First-principles data

- Si(CH3)3 adsorbed on Pt(111): rev-vdW-DF2 shortest bond from adsorbate Si to surface Pt 2.38 Å, C-Si bond length within the adsorbate 1.88 Å